{"compound": "Bi2SSb2Te5", "system": "sheet", "method": "PBEsol", "IP [eV]": 5.1}
{"compound": "InTe", "system": "sheet, on the lattice of InSe", "method": "PBEsol", "IP [eV]": 4.8}
{"compound": "Pb2SeTe", "system": "sheet", "method": "sX-LDA", "remark": "doubtful", "IP [eV]": 4.7}
{"compound": "PbI2 (lead diiodide)", "system": "sheet, -0.5% in-plane biaxial strain", "method": "HSE06@PBE", "IP [eV]": 6.8}
{"compound": "BiSbSe3", "system": "sheet", "method": "PBEsol", "IP [eV]": 5.6}
{"compound": "Bi2Ge2Se5", "system": "sheet", "method": "PBEsol", "IP [eV]": 5.4}
{"compound": "C3NH5Cl", "system": "sheet", "method": "HSEsol", "IP [eV]": 7.5}
{"compound": "Sn2SeTe", "system": "sheet, +2% biaxial strain in its plane", "method": "vdW-DF3-opt2", "IP [eV]": 4.7}